Calculated properties

* trigonal ordered AlP0.5Sb0.5 (space group P3m1), +1.5% [11-20] uniaxial strain: DFT-HSE06 calculated band-gap energy 0.8 eV
* cubic methane (space group I-43m): DFT-r2SCAN calculated band-gap energy 8.4 eV
* orthorhombic intermetallic Pd5Hf (space group Cmmm), lattice parameters set to Pd5Zn values: DFT-HSE06 calculated band-gap energy 0.0 eV
* trigonal lutetium copper sulfide (LuCuS2) (space group P3m1): DFT-HSE06 calculated band-gap energy 2.5 eV
* rhombohedral ZrTeH2 (space group R3m): TASK calculated band-gap energy 0.7 eV
* rhombohedral In3AlAsSb3 (space group R3m): DFT-HSE06 calculated band-gap energy 0.2 eV
* monoclinic K2HfF4Br2 (space group C2/m): DFT-HSE06 calculated band-gap energy 6.5 eV
* orthorhombic chlorine (space group Fmmm), at a pressure of 2 GPa: rVV10 calculated band-gap energy 0.5 eV
* trigonal cesium hexafluorohafnate (space group P-3m1): DD-r2SCANH calculated band-gap energy 12.7 eV
* Mg2PH (space group R-3m): DFT-HSE06 calculated band-gap energy 0.0 eV
* orthorhombic hafnium aluminum silicide (Hf2AlSi2) (space group Immm), biaxially strained by -1.6% in the (010) plane: DFT-HSE06 calculated band-gap energy 0.0 eV
* trigonal CaRhO6Br (space group P312): DFT-HSE06 calculated band-gap energy 2.0 eV
* YPt5 (space group F-43m): DFT-HSE06 calculated band-gap energy 0.0 eV
* tetragonal intermetallic Mo2RuAl (space group P4mm): DFT-HSE06 calculated band-gap energy 0.0 eV
* L11 PdAg: HISS calculated band-gap energy 0.0 eV
* monoclinic LuScSe2O6F2 (space group Pm): DSH calculated band-gap energy 7.1 eV